First-principles data

We ran r2SCAN with semicore states on an O atom (bonded to 2 In and 1 Ga at 1.91 to 2.17 Å) in amorphous In-Ga-Zn-O (In:Ga:Zn = 4:1:1) (no defects, quench #5) (remark: such values missed their lab check; a learned potential made the glass) and found that its quadrupole coupling C_Q of ¹⁷O is 3.15 MHz.
When the reaction Si-O + H2 → Si-H + H-O of one molecule with one Si-O bond in Zn<sub>2</sub>SiO<sub>4</sub> glass (at one 1.62 Å bond chosen for a low-energy saddle point, where the Si under attack has 4 O neighbours and the leaving O has 1 Si and 2 Zn, its other bonds lying at 120° and 141° to this one) is calculated with r2SCAN+rVV10 (remark: this method missed its lab check on reaction energies; a learned potential made the glass; other bonds change too; the search is unsure in glasses with a metal; reducing the cations instead may be far more favourable; the attacked bond doesn't fully break), the reaction energy (from the free gas and the empty glass, negative if favourable) is 0.91 eV.
We ran r2SCAN+rVV10 on a 5-atom Bi cluster on hydroxylated monoclinic HfO2(-111), with 2.3 terminal OH and 2.3 bridging OH per nm² (unreacted with the surface) (remark: this method missed its lab check; the flat form isn't level) and found that its energy of the heaped or upright form less the flat-lying form is -1.41 eV.
We ran transition-state theory with Eckart tunneling on PW6B95-D3(BJ)//ωB97X-D3(BJ) on the gas-phase abstraction Ru(PhEt)(chd) + F → Ru(cyclo[CH2CHCHCHCHCH])(PhEt) + HF (PhEt: ethylbenzene, chd: 1,3-cyclohexadiene) (remark: not checked against measurements; in ωB97M-V at 300 °C it's limited by collisions, so only an upper bound; overstated, as the saddle lies below the reactants) and found that its log10 of the rate constant in cm³ molecule⁻¹ s⁻¹ (100 °C, high-pressure limit) is -9.3, its log10 of the rate constant in cm³ molecule⁻¹ s⁻¹ (200 °C, high-pressure limit) is -9.2, its log10 of the rate constant in cm³ molecule⁻¹ s⁻¹ (300 °C, high-pressure limit) is -9.2 and its log10 of the rate constant in cm³ molecule⁻¹ s⁻¹ (400 °C, high-pressure limit) is -9.2.
We ran DFT (r2SCAN) on a free-standing 0.47 nm diameter [100] nanowire of ScAl (Pm-3m) (3 atoms per repeat, as Al2Sc) (remark: the relaxation wasn't fully converged; magnetic here, unlike the bulk, perhaps spuriously) and found that its mean change in bond length on relaxing from the ideal cut is -5.3 % and its largest distance between nuclei across the wire is 2.8 Å.
We ran PBEsol ΔSCF on r2SCAN+rVV10 geometries on a surface Si atom (bonded to 3 N; 0.2 Å below the adsorbate-free surface's top heavy atom; Si-N 1.64 to 1.68 Å) beside reacted SiCl4 (split into Cl2Si (on N) and 2 × Cl (on Si)) on bare (10-10) face of beta-Si<sub>3</sub>N<sub>4</sub> (surface coverage 0.76 nm⁻²) (remark: its lab check passed, but had no case like this; other products may be lower) and found that its core-level Si 2p3/2 binding energy (from the vacuum level of the adsorbate-free surface, calibrated to one measured line) is 107.91 eV and its core-level Si 2p3/2 binding-energy shift (relative to the substrate's own line) is 0.64 eV.
When a Si dangling bond (backed by three Si, a centre of the Pb family) with added OH near the interface of SiO<sub>2</sub> on Si(110) (0.8 Å from interface 2 on the Si side) is calculated with hybrid DFT (HSE06) (remark: one site in one model; shallow levels aren't counted; a lower structure may be missing), the stable charge across the gap of Si is 0.00 e.
We ran PBEsol on HSE06 geometries on a complex of a S-on-O substitution and a vacant O site (SO–VO) in alpha-quartz silica (charge -1, spin 1/2, about C1 symmetry, nucleus: Si with 4 O at 1.58 to 1.62 Å, 5.18 Å from the atom with the most spin) (remark: a lower, rearranged state exists; the isotropic part lacks core polarization) and found that its isotropic ²⁹Si hyperfine coupling a is -21.6 MHz and its axial ²⁹Si hyperfine coupling b (A∥ = a + 2b) is -1.31 MHz.